Calculated properties

LuInO3 (space group Cmc21) / HSE06+D3(BJ) / calculated minimum direct energy gap: 3.092 eV
Bi2ScSeS3Cl (space group Cm), (001)-plane biaxial strain: -0.75% / DFT-HSE06 (remark: doubtful: a label or description may not fit the structure that was computed) / calculated minimum direct energy gap: 2.897 eV / E_strain: 1.220 meV/atom / average in-plane stress (tensile positive): -0.810 GPa
HfLiNO (space group Pmmn) / WC / calculated minimum direct energy gap: 1.877 eV
GaB3N3As (space group P3m1) / DFT-HSE06 (remark: doubtful) / calculated minimum direct energy gap: 0.494 eV
TlCaSbCl6 (space group P312) / DFT-HSE06 / calculated minimum direct energy gap: 4.154 eV / orientationally averaged effective hole mass (harmonic average): 1.522 m_e
YBrClI (space group P-1), +0.5% [010] uniaxial strain / RS-DDH / calculated minimum direct energy gap: 4.273 eV
PtC2O4 (space group P21/c) / MS-PBEl / calculated minimum direct energy gap: 1.620 eV
PtCdLa2O6 (space group R-3), +2.4% [1-100] uniaxial strain / vdW-DF2 / calculated minimum direct energy gap: 1.871 eV
C4H20Cl6Ir2O6 (space group P-1) / r2SCANh / calculated minimum direct energy gap: 3.438 eV
GaCuBeSe3 (space group Cc), (001)-plane biaxial strain: +1% / PBE0 / calculated minimum direct energy gap: 2.680 eV
C22H12S4 (space group P-1), under an applied pressure of 1 GPa / HSE06+D3 / calculated minimum direct energy gap: 2.359 eV
C34H22S4 (space group C2/m) / DD-PBE0 (remark: doubtful: the k-mesh, or the interpolation on it, may be too coarse) / calculated minimum direct energy gap: 1.659 eV
WHfO5 (space group Pm), (001)-plane biaxial strain: +1% / HSE06@PBE / calculated minimum direct energy gap: 3.328 eV
ZrGe2O6 (space group P-31m) / DFT-HSE06 / calculated minimum direct energy gap: 5.509 eV
BiN2F5 (space group Immm) / HSE06+D3 / calculated minimum direct energy gap: 4.692 eV
VKCl6 (space group F-43m), +2% [111] uniaxial strain / RS-DDH / calculated minimum direct energy gap: 2.810 eV
ThTeF2 (space group Pmmn) / DFT-PBEsol / calculated minimum direct energy gap: 1.247 eV
SnInAgTe4 (space group I-4) / DFT-HSE06 / calculated minimum direct energy gap: 1.372 eV / orientationally averaged effective hole mass (harmonic average): 0.246 m_e
Sn3SiO8 (space group I-42m) / DD-RSH-CAM / calculated minimum direct energy gap: 4.535 eV
GaSe (space group Pnnm) / DFT-PBEsol / calculated minimum direct energy gap: 1.336 eV; vs experimental value: GaSe (ε, P-6m2): smallest direct gap 2.03 eV (single crystal, optical absorption)
Zn3PbSe3Te (space group Imm2) / DFT-HSE06 / calculated minimum direct energy gap: 1.765 eV
Ga2Al3Sb5 (space group Cm) / DFT-PBEsol / calculated minimum direct energy gap: 0.801 eV
Mo4ZrHfO16 (space group Pm), +1.6% biaxial strain in (001), no Poisson relaxation / WC / calculated minimum direct energy gap: 3.280 eV
sulfur (S) (space group Cmcm), under an applied pressure of 1.5 GPa / HSEsol / calculated minimum direct energy gap: 1.718 eV